{"compound": "YCa2O3", "space_group": "C2/m", "method": "GGA-PBEsol", "volume [Å³ per atom]": 13.4}
{"compound": "Bi2Cu2O2SSe", "space_group": "P4mm", "system": "two-dimensional crystal, N = 3 layers", "method": "r2SCAN+D3(BJ)", "mean distance to the nearest neighbour [Å]": 2.328, "height between the outermost atoms [Å]": 24.69, "mean spacing of the layers [Å]": 8.833}